{"compound": "tetragonal (P42/nmc) ZrO2 with Sr on 6.25% of the cation sites and compensating vacancies on 3.12% of the O sites", "system": "clamped to the polar phase's (111) plane at -2% biaxial strain, in its own lowest orientation, one quasi-random Zr30Sr2O62 cell", "method": "HSE06 on r2SCAN+rVV10 geometries", "remark": "not checked against measurements", "theoretical band gap (counting any defect levels) [eV]": 5.60}
{"compound": "zinc-blende indium(III) arsenide", "system": "Pb substitutional on In (Pb_In), charge state +1", "method": "r2SCAN", "displacement of Pb from the lattice site [Å]": 0.00}
{"compound": "gaseous Ga(NMe3)", "system": "name: (trimethylamine)gallium", "method": "binary-encounter-Bethe (BEB) theory on G0W0 levels//ωB97X-D3(BJ)", "remark": "not checked against measurements", "total electron-impact ionization cross section at 50 eV [Å²]": 15.7, "total electron-impact ionization cross section at 70 eV [Å²]": 16.1, "total electron-impact ionization cross section at 100 eV [Å²]": 15.4, "total electron-impact ionization cross section at 200 eV [Å²]": 12.1, "total electron-impact ionization cross section at 500 eV [Å²]": 7.24, "total electron-impact ionization cross section at 1000 eV [Å²]": 4.47}
{"compound": "ordered Hf0.5Zr0.5O2", "space_group": "#7", "system": "W substitutional on Hf (W_Hf), polar orthorhombic phase, Hf and Zr in alternate (001) planes, charge +1, spin 1/2, about C1 symmetry, nucleus: O with 1 W at 2.06 Å, 2 Zr at 2.17 to 2.32 Å and 1 Hf at 2.28 Å, 2.06 Å from the atom with the most spin", "method": "r2SCAN on HSE06 geometries", "remark": "in a test radical the isotropic part was over 25% off the all-electron value", "isotropic ¹⁷O hyperfine coupling a [MHz]": -3.52, "axial ¹⁷O hyperfine coupling b (A∥ = a + 2b) [MHz]": -4.73}